DFT results

We ran MEAM (force field) on Mn5Fe2Ni3 (P4/mmm) and found that its atomic volume is 12 A^3/atom. When SrAg2Sn2 (P4/nmm) is calculated with r²SCAN (remark: doubtful), the mean density of states in a window of roughly ±0.2 eV centred on EF is 0.475 states/eV per atom. We ran HISS on FePt2Zn (Pmmm) (collinear up-up-down state) and found that its calculated band-gap energy is 0.0 eV. When Sn3MgO4 (Amm2) is calculated with r²SCAN+rVV10, the hole effective mass (harmonic mean over directions) is 0.769 mₑ. When MnPd2Al4 (R-3m) is calculated with LDA, the calculated band-gap energy is 0.0 eV. When Mg2Sc6O (Fm-3m) is calculated with r²SCAN+D3(BJ)-ATM, the atomic volume is 21 A^3/atom. We ran LDA on PbSi4C4Sn (Cm) (same cell size and shape as GeSi4C4Sn) and found that its mean density of states in a window of roughly ±0.2 eV centred on EF is 0.154 states/eV per atom. We ran HSE on NiTlSe (C2/m) (remark: doubtful: it includes the strain energy of another functional's geometry) and found that its enthalpy of formation is -0.3 eV/atom. We ran r²SCAN on Pt5InGe (P4/mmm) ((001) biaxial strain, ε = +0.75%) and found that its atomic volume is 16 A^3/atom. We ran PBEsol+DMFT on VCo4Ga3 (Cmmm) (Cmmm ordering, 42% unlike pairs) and found that its maximum dynamically screened moment of a d shell in the paramagnetic state is 0.394 Bohr magnetons, its largest instantaneous d-shell magnetic moment is 1.799 Bohr magnetons and its ratio of the quasiparticle effective mass to the band mass is 1.670. When C4H9NO2Se (P-1) (+0.5% strain applied along the [010] axis) is calculated with DD-r²SCANH, the calculated band-gap energy is 6.8 eV. We ran GFN1-xTB (tight binding) on ordered InAs0.8Sb0.2 (R-3m) (remark: doubtful: it relaxed to a cell whose proportions differ from the given one's by over 8%) and found that its atomic volume is 20 A^3/atom.